At the r2SCAN+rVV10 level, the band of the skeletal bend at C bonded to three C and O (mixed with the skeletal bend at Hf bonded to two Cl and three O; rock of CH3 bonded to C; one mode per cell) at the reacting site after the step O-HfCl3* + tBuOH → O-HfCl2(OtBu)* + HCl (earlier: HfCl4 binds at O-H and loses Cl as HCl) on hydroxylated α-cristobalite SiO₂(101) (single silanols, 4.9 OH/nm²) (computational cell 1.6 nm² in area) (remark: the product may have lower forms) shows a weight of the assigned motion in the band of 37 %.
According to r2SCAN+rVV10, the band of the wag of BH2 bonded to two Si (mixed with the antisymmetric Si-B stretch of BH2 bonded to two Si; one mode per cell) at the reacting site after the step BH3(g) + H* → BH2* + H2(g) (at a surface Si atom) on Si(001)-(2×1):H surface (computational cell 2.4 nm² in area) (remark: other bonds also changed, which the equation doesn't show; the product may have lower forms) has a weight of the assigned motion in the band of 48 %.
At the r2SCAN+rVV10 level, the band of the Si-N stretch of NH2 bonded to Si (3 modes per cell) at the reacting site after the step N-H* + HfBr4 → N-HfBr3* + HBr on β-Si₃N₄(0001) with 6.0 NH₂/nm² and 6.0 NH/nm² (computational cell 1.5 nm² in area) (remark: the product may have lower forms; less sure, as it couples to atoms that were held) shows a weight of the assigned motion in the band of 59 %.
At the r2SCAN+rVV10 level, the band of the bend of OH bonded to two Al and Ru (mixed with the bend of OH bonded to two Al; the 3rd highest in wavenumber of 3 such; 2 modes per cell) at the reacting site after the step O-H* + RuCp2 → O-Ru(C5H5)* + CpH on (0001)-oriented α-Al₂O₃ with a hydroxylated surface (15.3 bridging OH sites/nm²) (computational cell 1.4 nm² in area) (remark: the product may have lower forms) shows a weight of the assigned motion in the band of 67 %.